Simulation summary

With PET-OMAD-S (machine-learned potential), we obtain for ordered SnHf₀.₅Zr₀.₅S₃ (Pmc2₁, orthorhombic) a shear modulus (Hill average) of 18.53 GPa, a Young's modulus (Hill average) of 45.62 GPa, a highest zone-centre vibration of the computed cell of 323.8 cm⁻¹, an energy of mixing from SnZrS3 and SnHfS3 in the Pnma structure of 0.092 meV/atom, a Poisson's ratio (Hill average) of 0.231 and a longitudinal speed of sound in a polycrystal of 3.237 km/s.